Calculated properties

adlayer of Cp on Si-terminated TiSi(210) (axes b < c < a), supercell area of 0.97 nm²
functional: rev-vdW-DF2
remark: not checked against measurements
mean formation energy per adsorbate (1.0 per nm², against CH4(g) and H2(g)): 4.60 eV

an adlayer of atomic F on Si-terminated CoSi2(111), 1.12 nm² cell
functional: optB88-vdW//rev-vdW-DF2
remark: not checked against measurements; the surface itself rearranges; may be far too high, as forms that rebuild the surface were set aside
mean formation energy per adsorbate (16.1 per nm², against F2(g)): -3.80 eV
mean formation energy per adsorbate (17.0 per nm², against F2(g)): -3.76 eV

CHC-covered Si-terminated (10-11) surface of hexagonal MoSi2, supercell area of 1.07 nm²
functional: r2SCAN+rVV10//rev-vdW-DF2
remark: not checked against measurements; the surface itself rearranges
mean formation energy per adsorbate (8.4 per nm², against CH4(g) and H2(g)): 3.49 eV
mean formation energy per adsorbate (9.4 per nm², against CH4(g) and H2(g)): 3.63 eV
mean formation energy per adsorbate (12.2 per nm², against CH4(g) and H2(g)): 3.88 eV
mean formation energy per adsorbate (14.1 per nm², against CH4(g) and H2(g)): 4.10 eV

CH on W(110), supercell area of 1.14 nm²
functional: optB88-vdW//rev-vdW-DF2
mean formation energy per adsorbate (14.1 per nm², against CH4(g) and H2(g)): 0.99 eV

an adlayer of EtCp on Si-terminated IrSi(011) (axes b < a < c), 1.57 nm² cell
functional: optB88-vdW//rev-vdW-DF2
remark: not checked against measurements
mean formation energy per adsorbate (5.1 per nm², against CH4(g) and H2(g)): 6.29 eV

Al(CH3) on Mo(321), supercell area of 1.11 nm²
functional: rev-vdW-DF2
remark: not checked against measurements; a forced packing, past saturation
mean formation energy per adsorbate (13.5 per nm², against Al(s), CH4(g) and H2(g)): -0.08 eV

CH adlayer on Si-terminated NbSi2(10-12), supercell area of 1.53 nm²
functional: optB88-vdW//rev-vdW-DF2
remark: not checked against measurements; the surface itself rearranges; at best metastable in rev-vdW-DF2; a forced packing, past saturation
mean formation energy per adsorbate (11.7 per nm², against CH4(g) and H2(g)): 1.67 eV

CN adlayer on Si-terminated NiSi2(111), supercell area of 1.15 nm²
functional: rev-vdW-DF2
remark: not checked against measurements; the surface itself rearranges; lies above a mixture of thinner and denser layers in rev-vdW-DF2; may be far too high, as forms that rebuild the surface were set aside
mean formation energy per adsorbate (11.3 per nm², against CH4(g), NH3(g) and H2(g)): 2.97 eV
mean formation energy per adsorbate (14.8 per nm², against CH4(g), NH3(g) and H2(g)): 3.02 eV

atomic nitrogen adsorbed as a layer on Rh(211), supercell area of 1.07 nm²
functional: optB88-vdW//rev-vdW-DF2
remark: the surface itself rearranges; lies above a mixture of thinner and denser layers in rev-vdW-DF2
mean formation energy per adsorbate (11.2 per nm², against N2(g)): 0.21 eV

an adlayer of NH2 on Ni/Si-terminated NiSi(111), 1.16 nm² cell
functional: optB88-vdW//rev-vdW-DF2
remark: not checked against measurements; the surface itself rearranges; at best metastable in rev-vdW-DF2
mean formation energy per adsorbate (13.8 per nm², against NH3(g) and H2(g)): -0.34 eV

CHC adsorbed on N/Ti-terminated TiN(100), supercell area of 1.07 nm²
functional: rev-vdW-DF2
remark: not checked against measurements; the surface itself rearranges
mean formation energy per adsorbate (5.6 per nm², against CH4(g) and H2(g)): 4.23 eV
mean formation energy per adsorbate (7.5 per nm², against CH4(g) and H2(g)): 4.32 eV
mean formation energy per adsorbate (9.3 per nm², against CH4(g) and H2(g)): 4.45 eV

F adlayer on the mixed Al/Co-terminated CoAl(110) surface, supercell area of 0.91 nm²
functional: r2SCAN+rVV10//rev-vdW-DF2
remark: not checked against measurements; the surface itself rearranges; the energy of spin polarization is rev-vdW-DF2's; the program warned about an electronic state; the slab's lower magnetic state isn't used
mean formation energy per adsorbate (11.0 per nm², against F2(g)): -3.90 eV
mean formation energy per adsorbate (13.2 per nm², against F2(g)): -3.87 eV

an adlayer of atomic Si on Pt(111), 1.29 nm² cell
functional: RPBE//rev-vdW-DF2
remark: the surface itself rearranges
mean formation energy per adsorbate (11.7 per nm², against SiH4(g) and H2(g)): -0.68 eV
mean formation energy per adsorbate (14.8 per nm², against SiH4(g) and H2(g)): -0.52 eV

an adlayer of atomic C on Ni(111), 0.85 nm² cell
functional: RPBE//rev-vdW-DF2
remark: not checked against measurements; the surface itself rearranges
mean formation energy per adsorbate (9.4 per nm², against CH4(g) and H2(g)): 2.04 eV

adsorbed layer of chlorine atoms on the Si termination of C49-TiSi2(021) (lattice constants a < c < b), supercell area of 1.36 nm²
functional: RPBE//rev-vdW-DF2
remark: not checked against measurements; the surface itself rearranges; at best metastable in rev-vdW-DF2; may be far too high, as forms that rebuild the surface were set aside
mean formation energy per adsorbate (11.1 per nm², against Cl2(g)): -1.43 eV

an adlayer of atomic F on Si-terminated PtSi(011) (axes b < a < c), 1.58 nm² cell
functional: optB88-vdW//rev-vdW-DF2
remark: not checked against measurements; the surface itself rearranges; at best metastable in rev-vdW-DF2; may be far too high, as forms that rebuild the surface were set aside
mean formation energy per adsorbate (11.4 per nm², against F2(g)): -3.75 eV

C2H5C5H4 overlayer on Co–Si-terminated CoSi(100), supercell area of 1.56 nm²
functional: optB88-vdW//rev-vdW-DF2
remark: not checked against measurements; lies above a mixture of thinner and denser layers in rev-vdW-DF2
mean formation energy per adsorbate (3.2 per nm², against CH4(g) and H2(g)): 6.13 eV

F/RuAl(100) adlayer system with atomic F on the Al termination, supercell area of 1.07 nm²
functional: RPBE//rev-vdW-DF2
remark: not checked against measurements; the surface itself rearranges; may be far too high, as forms that rebuild the surface were set aside
mean formation energy per adsorbate (20.5 per nm², against F2(g)): -3.47 eV
mean formation energy per adsorbate (21.4 per nm², against F2(g)): -3.38 eV
mean formation energy per adsorbate (22.3 per nm², against F2(g)): -3.28 eV

atomic phosphorus adsorbed as a layer on Cu(111), supercell area of 0.9 nm²
functional: optB88-vdW//rev-vdW-DF2
mean formation energy per adsorbate (15.5 per nm², against PH3(g) and H2(g)): -0.43 eV

an adlayer of acac on Ru/Si-terminated CsCl-type RuSi(110), 1.7 nm² cell, acac: acetylacetonate
functional: RPBE//rev-vdW-DF2
remark: not checked against measurements
mean formation energy per adsorbate (0.6 per nm², against CH4(g), H2O(g) and H2(g)): 6.73 eV
mean formation energy per adsorbate (1.2 per nm², against CH4(g), H2O(g) and H2(g)): 6.73 eV
mean formation energy per adsorbate (1.8 per nm², against CH4(g), H2O(g) and H2(g)): 6.96 eV
mean formation energy per adsorbate (2.4 per nm², against CH4(g), H2O(g) and H2(g)): 7.12 eV
mean formation energy per adsorbate (2.9 per nm², against CH4(g), H2O(g) and H2(g)): 7.23 eV
mean formation energy per adsorbate (3.5 per nm², against CH4(g), H2O(g) and H2(g)): 7.46 eV

CH3CH(CH2)CH3 overlayer on the Al-terminated (110) face of γ-TiAl, supercell area of 1.37 nm²
functional: rev-vdW-DF2
remark: not checked against measurements; the surface itself rearranges; at best metastable in rev-vdW-DF2; may be far too high, as forms that rebuild the surface were set aside
mean formation energy per adsorbate (6.6 per nm², against CH4(g) and H2(g)): 3.45 eV

NH adlayer on Al-terminated Al3Ta(110), supercell area of 1.4 nm²
functional: r2SCAN+rVV10//rev-vdW-DF2
remark: not checked against measurements
mean formation energy per adsorbate (0.7 per nm², against NH3(g) and H2(g)): -0.91 eV
mean formation energy per adsorbate (2.2 per nm², against NH3(g) and H2(g)): -0.92 eV
mean formation energy per adsorbate (4.3 per nm², against NH3(g) and H2(g)): -0.81 eV

(CH3)3CN-covered Si-terminated tetragonal WSi2(112), supercell area of 1.66 nm²
functional: optB88-vdW//rev-vdW-DF2
remark: not checked against measurements; lies above a mixture of thinner and denser layers in rev-vdW-DF2
mean formation energy per adsorbate (3.0 per nm², against CH4(g), NH3(g) and H2(g)): 1.96 eV

O adlayer on the mixed Al/Ir-terminated IrAl(110) surface, supercell area of 1.02 nm²
functional: RPBE//rev-vdW-DF2
remark: not checked against measurements; the surface itself rearranges
mean formation energy per adsorbate (8.8 per nm², against O2(g)): -2.42 eV
mean formation energy per adsorbate (9.8 per nm², against O2(g)): -2.35 eV
mean formation energy per adsorbate (11.7 per nm², against O2(g)): -2.21 eV
mean formation energy per adsorbate (13.7 per nm², against O2(g)): -2.11 eV
mean formation energy per adsorbate (15.6 per nm², against O2(g)): -2.00 eV

an adlayer of atomic P on Si-terminated Mo3Si(110), 1.35 nm² cell
functional: rev-vdW-DF2
remark: not checked against measurements
mean formation energy per adsorbate (13.3 per nm², against PH3(g) and H2(g)): -0.66 eV
mean formation energy per adsorbate (14.8 per nm², against PH3(g) and H2(g)): -0.55 eV

an adlayer of CH3C on Mo/N-terminated β-Mo2N(001), 1.08 nm² cell
functional: optB88-vdW//rev-vdW-DF2
remark: not checked against measurements
mean formation energy per adsorbate (0.9 per nm², against CH4(g) and H2(g)): 1.00 eV
mean formation energy per adsorbate (1.9 per nm², against CH4(g) and H2(g)): 1.08 eV
mean formation energy per adsorbate (2.8 per nm², against CH4(g) and H2(g)): 1.15 eV
mean formation energy per adsorbate (4.6 per nm², against CH4(g) and H2(g)): 1.28 eV
mean formation energy per adsorbate (5.6 per nm², against CH4(g) and H2(g)): 1.37 eV
mean formation energy per adsorbate (6.5 per nm², against CH4(g) and H2(g)): 1.57 eV

an adlayer of acac on Ru(10-15), 1.35 nm² cell, acac: acetylacetonate
functional: RPBE//rev-vdW-DF2
remark: not checked against measurements
mean formation energy per adsorbate (0.7 per nm², against CH4(g), H2O(g) and H2(g)): 5.17 eV
mean formation energy per adsorbate (1.5 per nm², against CH4(g), H2O(g) and H2(g)): 5.30 eV
mean formation energy per adsorbate (2.2 per nm², against CH4(g), H2O(g) and H2(g)): 5.75 eV
mean formation energy per adsorbate (3.0 per nm², against CH4(g), H2O(g) and H2(g)): 5.98 eV
mean formation energy per adsorbate (4.4 per nm², against CH4(g), H2O(g) and H2(g)): 6.76 eV

overlayer of CH3O on the N-terminated (10-11) surface of ε-TaN, supercell area of 1.12 nm²
functional: rev-vdW-DF2
remark: not checked against measurements
mean formation energy per adsorbate (8.9 per nm², against CH4(g), H2O(g) and H2(g)): -0.50 eV
mean formation energy per adsorbate (10.7 per nm², against CH4(g), H2O(g) and H2(g)): -0.18 eV

OH on Co(0001), supercell area of 0.85 nm²
functional: RPBE//rev-vdW-DF2
remark: not checked against measurements
mean formation energy per adsorbate (1.2 per nm², against H2O(g) and H2(g)): -0.04 eV
mean formation energy per adsorbate (4.7 per nm², against H2O(g) and H2(g)): 0.08 eV
mean formation energy per adsorbate (7.1 per nm², against H2O(g) and H2(g)): 0.13 eV
mean formation energy per adsorbate (9.4 per nm², against H2O(g) and H2(g)): 0.16 eV

CH3C* adlayer on Sc–Si-terminated ScSi(010) (axis lengths c < a < b), supercell area of 1.16 nm²
functional: r2SCAN+rVV10//rev-vdW-DF2
remark: not checked against measurements
mean formation energy per adsorbate (6.0 per nm², against CH4(g) and H2(g)): 2.19 eV
mean formation energy per adsorbate (6.9 per nm², against CH4(g) and H2(g)): 2.23 eV
mean formation energy per adsorbate (7.7 per nm², against CH4(g) and H2(g)): 2.31 eV
mean formation energy per adsorbate (8.6 per nm², against CH4(g) and H2(g)): 2.40 eV

N adatom layer on the Al-terminated (001) face of the θ phase, CuAl2, supercell area of 1.46 nm²
functional: r2SCAN+rVV10//rev-vdW-DF2
remark: not checked against measurements; the surface itself rearranges; lies above a mixture of thinner and denser layers in rev-vdW-DF2
mean formation energy per adsorbate (2.7 per nm², against N2(g)): -1.79 eV
mean formation energy per adsorbate (5.5 per nm², against N2(g)): -1.83 eV
mean formation energy per adsorbate (8.2 per nm², against N2(g)): -1.87 eV
mean formation energy per adsorbate (11.6 per nm², against N2(g)): -1.79 eV
mean formation energy per adsorbate (12.3 per nm², against N2(g)): -1.71 eV
mean formation energy per adsorbate (13.0 per nm², against N2(g)): -1.66 eV

OH adlayer on Si-terminated Mo5Si3(110), supercell area of 1.01 nm²
functional: rev-vdW-DF2
remark: not checked against measurements
mean formation energy per adsorbate (13.9 per nm², against H2O(g) and H2(g)): -0.81 eV